First-principles data

Task: estimate the MACE-MPA-0 (machine-learned potential) result for Nb4Mn2Ir4NiPtAl4 in I-42m.
Answer: shear modulus (Hill average) 73.35 GPa, Young's modulus (Hill average) 198.1 GPa, elastic constant C11 326.9 GPa, elastic constant C12 140.8 GPa, elastic constant C13 197.1 GPa and elastic constant C33 264.4 GPa

Q: What does sX-LDA give for SSc4SeTe4 in Pm, no. 6?
A: The calculated band gap is 1.1 eV.

Task: estimate the PET-OMat-S (machine-learned potential) result for AlHfNiPd in P-6m2, no. 187.
Answer: shear modulus (Hill average) 57.52 GPa, Young's modulus (Hill average) 153.1 GPa, elastic constant C11 230.6 GPa, elastic constant C12 121.5 GPa, elastic constant C13 99.60 GPa and elastic constant C33 253.1 GPa

Task: estimate the DD-r2SCANH result for CdI2O2Sn2 in C2/m, no. 12.
Answer: calculated smallest direct gap 2.850 eV